We ran LC-ωPBE-D3(BJ)/SMD//B3LYP-D4 on HCl + Ti(OH)₃(NH₂) → NH₃ + TiCl(OH)₃ (in water) (undissociated species, c = 1 mol/L, pure H2O as implicit solvent only) (remark: checked against only a few measurements) and found that its ΔG of reaction (25 °C) is -41.7 kJ/mol.
When the transformation of Si(OH)₃(OSiF₂(OH)) into SiF₂(OH)₂ and SiF(OH)₃ by reaction with HF under aqueous conditions (undissociated species, c = 1 mol/L, pure H2O as implicit solvent only) is calculated with DLPNO-CCSD(T)/CBS//B3LYP-D4 plus ωB97M-V/SMD solvation (remark: checked against only a few measurements; the continuum hydrates HF too weakly), the ΔG of reaction (25 °C) is -35.3 kJ/mol.
When CH₃C(O)OOH + Si(GeH₃)₂(OSiH₃)₂ → CH₃COOH + Si(GeH₃)(OGeH₃)(OSiH₃)₂ (in water) (undissociated species, c = 1 mol/L, pure H2O as implicit solvent only) is calculated with ωB97M-V/SMD//B3LYP-D4 (remark: checked against only a few measurements), the ΔG of reaction (25 °C) is -476.6 kJ/mol and the Eel(products) − Eel(reactants) is -484.9 kJ/mol.
We ran ωB97M-V/SMD//B3LYP-D4 on the aqueous reaction HF + H6F2O4Si4 (SMILES F[Si]1(F)O[SiH2]O[SiH2]O[SiH2]O1) → SiF3(OSiH2OSiH2OSiH2OH) (undissociated molecules at 1 mol/L in pure water, no explicit solvent) (remark: checked against only a few measurements; the continuum hydrates HF too weakly) and found that its ΔG of reaction (25 °C) is 8.8 kJ/mol and its Eel(products) − Eel(reactants) is -31.6 kJ/mol.
When the reaction Si(CH₃)₃(NHSi(OH)₃) + HF → Si(CH₃)₃(NH₂) + SiF(OH)₃ in aqueous solution (undissociated species, c = 1 mol/L, pure H2O as implicit solvent only) is calculated with LC-ωPBE-D3(BJ)/SMD//B3LYP-D4 (remark: checked against only a few measurements; the continuum hydrates HF too weakly), the ΔG of reaction (25 °C) is -62.8 kJ/mol.
When CH₃C(O)OOH + SiH₂(OH)(SiH₃) → CH₃COOH + SiH₂(OH)(OSiH₃) (in water) (undissociated species, c = 1 mol/L, pure H2O as implicit solvent only) is calculated with DLPNO-CCSD(T)/CBS//B3LYP-D4 plus ωB97M-V/SMD solvation (remark: checked against only a few measurements), the ΔG of reaction (25 °C) is -547.4 kJ/mol.
We ran r²SCAN-D4/SMD//B3LYP-D4 on Si(OH)₂(OSiH₃)(CH₂CH₃) + H₂O → Si(OH)₃(CH₂CH₃) + SiH₃(OH) (in water) (undissociated species, c = 1 mol/L, pure H2O as implicit solvent only) (remark: checked against only a few measurements) and found that its ΔG of reaction (25 °C) is 5.7 kJ/mol.
When the aqueous reaction Si(OH)(NH2)2(OSiH3) + H2O → Si(OH)2(NH2)2 + SiH3(OH) (undissociated molecules at 1 mol/L in pure water, no explicit solvent) is calculated with ωB97M-V/SMD//B3LYP-D4 (remark: checked against only a few measurements), the ΔG of reaction (25 °C) is 6.2 kJ/mol and the Eel(products) − Eel(reactants) is 20.0 kJ/mol.